Relaxed structures from a DFT study of B on N's site in InAl7N8 (Cm)

They can include metastable forms and reference structures, such as a clean host or a free molecule. Learned potentials proposed many of the starting structures, and made any amorphous part.

A periodic cell (Al56BIn8N63, charge +3, atomic moments summing to 0.5 μB), relaxed in r2SCAN with forces of up to 0.19 eV/Å left:
128
Lattice="-10.1702 -6.3149 -0.003 10.1702 -6.3149 0.003 0.0301 -6.3149 10.9582" pbc="T T T"
In -5.081 -9.466 -0.001
Al 0.005 -9.476 0.013
N -2.96 -9.438 0.006
N 1.917 -9.447 0.016
N -7.949 -6.315 0.014
N 2.137 -6.315 0.005
Al 5.069 -6.315 0.034
N 7.029 -6.314 0.035
In -5.081 -3.164 -0.001
N -2.96 -3.191 0.006
Al 0.005 -3.153 0.013
N 1.916 -3.183 0.017
Al -5.782 -6.315 0.084
Al -2.527 -11.057 0.943
Al 7.643 -7.886 0.947
Al 2.448 -10.97 1
N -0.641 -10.935 1.002
Al -7.723 -7.975 0.997
Al -2.394 -7.988 0.973
N -0.584 -8.011 1.023
N -5.861 -7.86 1.05
Al 2.57 -7.884 0.956
N 4.446 -7.783 1.01
N 4.446 -4.846 1.011
Al 2.57 -4.746 0.955
Al -2.394 -4.64 0.973
N -0.584 -4.619 1.023
N -0.641 -1.694 1.002
N -5.861 -4.77 1.05
B -3.455 -6.315 1.855
N -3.224 -7.662 2.702
N -3.224 -4.968 2.701
Al 4.955 -11.09 2.768
N -3.175 -11.041 2.75
Al -0.041 -11.025 2.767
N 1.862 -11.018 2.798
N -8.308 -7.928 2.795
Al -5.215 -7.857 2.765
Al 0.053 -7.91 2.773
N 1.941 -7.91 2.772
Al 5.072 -7.881 2.753
N 6.995 -7.904 2.753
Al 10.129 -7.92 2.77
Al 0.053 -4.72 2.773
N 1.941 -4.721 2.772
Al 5.072 -4.75 2.753
N -0.746 -9.436 3.515
N 4.404 -6.315 3.523
N -0.746 -3.194 3.515
Al -2.504 -12.63 3.647
N -5.864 -6.316 3.557
N -0.595 -12.63 3.664
Al 2.421 -12.63 3.683
Al -7.574 -9.478 3.669
N -5.641 -9.463 3.672
Al -2.604 -9.499 3.68
Al 2.596 -9.467 3.672
N 4.53 -9.482 3.674
Al 7.567 -9.445 3.683
N -0.512 -6.315 3.691
Al 2.522 -6.315 3.663
Al -2.354 -6.315 3.839
N -2.962 -12.63 5.479
Al -0.023 -12.63 5.522
N 1.917 -12.63 5.526
In 5.09 -12.63 5.497
In -10.14 -9.476 5.474
N -8.034 -9.471 5.49
Al -5.112 -9.462 5.528
In 0.03 -9.47 5.476
N 2.136 -9.475 5.492
Al 5.058 -9.483 5.53
N 7.016 -9.507 5.489
N -3.154 -9.437 5.487
N -2.964 -6.314 5.548
N 1.973 -6.315 5.515
In 5.09 -6.315 5.485
Al 0.05 -6.315 5.559
Al -2.532 -14.239 6.375
Al 2.562 -14.204 6.442
Al 2.563 -11.055 6.442
Al -7.596 -11.042 6.434
Al -2.531 -11.021 6.375
Al 2.574 -7.902 6.437
N -0.663 -14.102 6.495
N -0.663 -11.158 6.496
Al 7.658 -11.051 6.475
N -5.721 -10.936 6.502
N 4.44 -10.942 6.509
N -5.731 -8.003 6.506
N 4.45 -8.009 6.504
Al -2.512 -7.893 6.472
N -0.638 -7.782 6.496
N -0.639 -4.848 6.497
N -3.172 -14.235 8.216
Al 0.038 -14.215 8.222
N 1.932 -14.19 8.248
Al 5.095 -14.223 8.248
N -8.251 -11.056 8.237
N 1.932 -11.07 8.248
Al 10.179 -11.063 8.239
Al -5.098 -11.031 8.246
N -3.172 -11.024 8.216
Al 0.038 -11.045 8.222
Al 5.096 -11.036 8.248
Al 0.009 -7.881 8.236
N 1.92 -7.89 8.24
Al 5.072 -7.914 8.249
N 7.017 -11.025 8.266
N -3.153 -7.919 8.263
Al -2.468 -12.63 8.753
N -0.671 -12.63 8.996
N -5.768 -9.474 9.011
N 4.402 -9.471 9.014
N -0.673 -6.315 9.012
Al -2.463 -15.788 9.125
N -0.556 -15.781 9.143
Al 2.515 -15.78 9.133
Al -7.611 -12.63 9.065
Al 2.629 -12.63 9.131
N 4.542 -12.63 9.149
Al 7.599 -12.63 9.145
Al -2.463 -9.471 9.125
N -0.556 -9.479 9.143
Al 2.515 -9.48 9.133
N -5.666 -12.63 9.157
In 0.076 -12.63 10.944
In -10.105 -12.63 10.951

A periodic cell (Al28BIn4N31, charge +6), relaxed in HSE06:
64
Lattice="-5.0701 6.3149 5.4776 5.0701 6.3149 -5.4776 -5.1002 6.3149 -5.4806" pbc="T T T"
Al 0.174 11.158 -8.012
N -0.791 9.554 -7.551
Al -2.487 12.645 -7.367
Al -2.6 15.825 -7.359
N -0.585 12.676 -7.293
Al -2.705 9.388 -7.184
Al -4.935 15.704 -5.635
Al -0.741 6.317 -5.458
In -0.024 9.469 -5.514
N 2.084 9.489 -5.51
N -3 12.613 -5.532
In -5.105 12.699 -5.453
N -3.044 15.731 -5.523
N -2.803 6.263 -5.435
Al -5.11 9.541 -5.44
N -3.2 9.473 -5.419
Al -0.05 12.635 -5.444
Al -2.552 11.04 -4.577
Al -2.518 14.176 -4.601
N -0.723 7.843 -4.478
N -5.685 8.024 -4.468
N -5.776 11.001 -4.49
N -0.684 11.159 -4.505
N -5.859 14.491 -4.474
Al -2.591 7.966 -4.424
N -5.16 17.222 -4.448
Al 2.696 8.266 -4.329
N 2.028 4.636 -2.925
Al -0.018 7.904 -2.774
Al -5.109 11.085 -2.754
Al -0.012 11.057 -2.776
N -3.192 14.262 -2.777
Al -5.044 7.936 -2.696
N 1.903 7.883 -2.742
N -3.194 11.057 -2.73
Al -5.102 14.226 -2.723
N -3.034 4.748 -2.639
Al -0.087 4.803 -2.639
N -3.163 7.983 -2.614
Al -2.486 12.655 -2.255
N -5.795 9.511 -2.037
N -0.691 12.645 -1.971
N -0.662 6.377 -1.942
Al -7.63 12.599 -1.906
N -5.709 12.663 -1.854
Al -2.438 3.152 -1.827
N -0.53 3.184 -1.819
Al -2.533 6.385 -1.802
N -0.585 9.497 -1.836
Al -2.491 9.57 -1.764
In -5.311 9.455 -0.077
In -0.027 0.056 -0.041
N -3.179 6.338 -0.003
N -2.957 9.732 0.284
Al -2.549 4.793 0.913
N -5.716 7.793 1.021
Al -2.665 7.816 0.957
Al -8.231 10.981 0.984
N -4.968 11.259 0.959
B -3.621 10.748 1.17
Al -1.53 9.964 1.603
N -3.19 4.745 2.718
Al -5.069 7.918 2.749
N -3.176 7.875 2.775

A periodic cell (Al28BIn4N31, charge +5, net moment 1 μB), relaxed in HSE06:
64
Lattice="-5.0701 6.3149 5.4776 5.0701 6.3149 -5.4776 -5.1002 6.3149 -5.4806" pbc="T T T"
Al -0.018 10.987 -8.223
N -0.745 9.413 -7.549
Al -2.622 9.455 -7.452
Al -2.518 12.599 -7.411
Al 2.545 9.352 -7.273
N -0.611 12.571 -7.333
Al -2.74 15.849 -7.211
N -3.059 9.532 -5.576
In -0.297 9.478 -5.587
N -3.026 12.633 -5.575
N -2.825 6.352 -5.47
Al -0.074 12.616 -5.48
N -3.229 15.756 -5.44
N 2.079 9.204 -5.227
Al -2.543 11.095 -4.602
Al -2.579 14.178 -4.567
N 0.053 7.686 -4.544
N -5.18 8.036 -4.488
Al -3.183 7.953 -4.548
N -5.889 10.756 -4.513
N -0.665 11.144 -4.493
N -5.793 14.235 -4.517
N -5.724 17.215 -4.499
B 1.42 8.166 -4.356
N 1.996 7.979 -2.964
Al -0.037 4.716 -2.815
N 1.879 4.755 -2.823
Al -5.124 11.015 -2.761
N -3.222 10.98 -2.809
Al -0.035 11.025 -2.759
Al -5.122 14.155 -2.781
Al -0.123 7.822 -2.672
N -3.059 7.865 -2.687
N -3.212 14.157 -2.726
N -3.197 4.63 -2.649
Al -4.921 7.775 -2.578
N -5.895 9.373 -2.112
N -0.693 6.241 -1.979
Al -2.579 12.557 -2.013
N -0.715 12.604 -2.023
N -0.613 3.124 -1.873
Al -2.476 9.466 -1.86
N -5.742 12.576 -1.894
Al -7.665 12.652 -1.931
Al -2.565 6.23 -1.837
N -0.562 9.437 -1.849
Al 0.149 3.234 -0.195
N -3.009 9.438 -0.067
In -5.112 9.458 -0.073
In -0.099 12.564 -0.076
In -0.029 6.232 -0.01
N -3.2 6.289 -0.033
Al -0.051 9.396 0.023
Al -5.807 12.604 -0.019
Al -2.699 4.805 0.928
N -5.779 7.775 0.932
Al -2.569 7.857 0.89
Al -2.485 10.901 0.934
Al -7.698 10.966 1.014
N -5.828 11.08 0.965
Al -1.564 2.65 1.561
N -3.204 4.739 2.747
Al -5.119 7.864 2.666
N -3.221 7.873 2.686

A periodic cell (Al28BIn4N31, charge +6), relaxed in DD-RSH-CAM:
64
Lattice="-5.0701 6.3149 5.4776 5.0701 6.3149 -5.4776 -5.1002 6.3149 -5.4806" pbc="T T T"
Al 0.168 11.158 -8.015
N -0.791 9.553 -7.556
Al -2.482 12.651 -7.366
Al -2.6 15.829 -7.353
N -0.582 12.678 -7.292
Al -2.704 9.385 -7.189
Al -4.938 15.708 -5.634
Al -0.742 6.314 -5.455
In -0.024 9.466 -5.512
N 2.087 9.494 -5.505
N -2.999 12.615 -5.533
In -5.108 12.697 -5.457
N -3.049 15.735 -5.521
Al -5.108 9.541 -5.44
N -3.197 9.471 -5.425
Al -0.049 12.635 -5.442
Al -2.549 11.039 -4.585
Al -2.52 14.179 -4.604
N -0.727 7.838 -4.476
N -5.683 8.029 -4.465
N -5.775 10.998 -4.488
N -0.683 11.161 -4.505
N -5.858 14.493 -4.473
Al -2.589 7.965 -4.425
N -5.161 17.22 -4.448
Al 2.704 8.284 -4.32
N 2.03 4.631 -2.925
Al -0.017 7.9 -2.775
Al -5.108 11.083 -2.754
Al -0.009 11.057 -2.778
N -3.191 14.26 -2.779
Al -5.043 7.94 -2.695
N 1.905 7.89 -2.741
N -3.192 11.058 -2.738
Al -5.102 14.225 -2.723
N -3.044 4.747 -2.636
Al -0.089 4.802 -2.64
N -3.163 7.983 -2.617
Al -2.477 12.654 -2.272
N -5.796 9.512 -2.036
N -0.689 12.644 -1.977
N -0.666 6.374 -1.947
Al -7.63 12.598 -1.904
N -5.713 12.662 -1.852
Al -2.441 3.153 -1.823
N -0.534 3.184 -1.82
Al -2.536 6.384 -1.803
N -0.582 9.496 -1.837
Al -2.487 9.572 -1.772
In -5.31 9.454 -0.074
In -0.032 0.057 -0.041
N -3.176 6.342 0
N -7.874 12.573 0.045
N -2.956 9.729 0.291
Al -2.546 4.798 0.914
N -5.721 7.789 1.022
Al -2.662 7.816 0.962
Al -8.241 10.981 0.988
N -4.966 11.256 0.963
B -3.621 10.743 1.175
Al -1.528 9.961 1.602
N -3.188 4.745 2.718
Al -5.071 7.917 2.747
N -3.179 7.872 2.776

A periodic cell (Al28BIn4N31, charge +5, net moment 1 μB), relaxed in DD-RSH-CAM:
64
Lattice="-5.0701 6.3149 5.4776 5.0701 6.3149 -5.4776 -5.1002 6.3149 -5.4806" pbc="T T T"
Al -0.016 10.983 -8.221
N -0.746 9.413 -7.547
Al -2.622 9.449 -7.445
Al -2.515 12.593 -7.41
Al 2.548 9.35 -7.28
N -0.609 12.57 -7.332
Al -2.738 15.853 -7.217
N -3.064 9.527 -5.572
In -0.296 9.478 -5.583
N -3.025 12.632 -5.575
N -2.827 6.356 -5.468
Al -0.073 12.616 -5.478
N -3.225 15.759 -5.447
N 2.081 9.207 -5.22
Al -2.544 11.092 -4.606
Al -2.576 14.18 -4.577
N 0.056 7.689 -4.54
N -5.182 8.038 -4.486
Al -3.193 7.952 -4.543
N -5.888 10.754 -4.511
N -0.67 11.148 -4.493
N -5.792 14.238 -4.515
N -5.719 17.208 -4.495
B 1.421 8.171 -4.351
N 1.997 7.985 -2.963
Al -0.038 4.72 -2.815
N 1.88 4.748 -2.817
Al -5.124 11.016 -2.761
N -3.222 10.982 -2.812
Al -0.036 11.026 -2.762
Al -5.123 14.157 -2.781
N -3.196 4.631 -2.65
Al -0.124 7.824 -2.674
N -3.069 7.866 -2.683
N -3.211 14.158 -2.736
Al -4.927 7.775 -2.581
N -5.895 9.375 -2.117
N -0.697 6.245 -1.984
Al -2.57 12.56 -2.038
N -0.711 12.605 -2.03
N -0.611 3.124 -1.873
Al -2.48 9.466 -1.857
N -5.746 12.577 -1.892
Al -7.666 12.653 -1.929
Al -2.568 6.231 -1.838
N -0.566 9.437 -1.849
Al 0.147 3.23 -0.193
N -3.008 9.433 -0.064
In -5.114 9.463 -0.071
In -0.112 12.563 -0.075
In -0.031 6.235 -0.014
N -3.197 6.285 -0.031
Al -0.048 9.396 0.023
Al -5.808 12.608 -0.016
Al -2.695 4.804 0.932
N -5.778 7.774 0.932
Al -2.566 7.853 0.889
Al -2.474 10.879 0.949
Al -7.696 10.968 1.014
N -5.832 11.085 0.968
Al -1.561 2.653 1.56
N -3.206 4.742 2.748
Al -5.115 7.864 2.663
N -3.218 7.873 2.685
